Task: estimate the PBEsol result for ordered In₀.₄Al₀.₆P₀.₆As₀.₄ (R3m) (under biaxial strain of +1.6% in the (0001) plane).
Answer: strain normal to the (0001) plane -0.895 %

Task: estimate the non-SCC DFTB (tight binding) result for SiO₂ (Imma) (under biaxial strain of +1.6% in the (100) plane).
Answer: energy relative to the unstrained cell 5.362 meV/atom and mean in-plane stress, positive in tension 3.048 GPa

Q: What does PBE give for magnesite (MgCO₃) (+3.6% uniaxial strain parallel to [112̄0])?
A: The energy relative to the unstrained cell is 7.031 meV/atom and the uniaxial stress, positive in tension is 6.671 GPa.

Task: estimate the LDA result for ordered Ga₀.₅Al₁.₅O₃ (R3).
Answer: shear modulus (Hill average) 144.0 GPa, Young's modulus (Hill average) 360.9 GPa, elastic constant C11 463.6 GPa, elastic constant C12 165.7 GPa and elastic constant C13 122.6 GPa

Task: estimate the PET-OMat-S (machine-learned potential) result for ordered Hf₀.₂₅Zr₀.₇₅O₂ (P4̄m2) (under biaxial strain of +0.75% in the (100) plane).
Answer: volume 11.6 Å³ per atom

Q: What does WC give for TiO₂ (P4₂/nmc) (remark: doubtful: the cell is unstable against strain in DFT)?
A: The elastic constant C11 is 299.4 GPa, the elastic constant C12 is 330.9 GPa, the elastic constant C13 is 68.68 GPa, the elastic constant C33 is 193.9 GPa and the elastic constant C44 is -190.5 GPa.

Q: What does PBE+D3(BJ) give for VSnS4 (P2/m)?
A: The shortest distance from V to its first shell of neighbours is 2.366 Å and the longest distance from V to its first shell of neighbours is 2.393 Å.

Q: What does PBEsol give for MnZrO₃ (R3̄) (-1.6% uniaxial strain parallel to [11̄00])?
A: The volume is 11.9 Å³ per atom.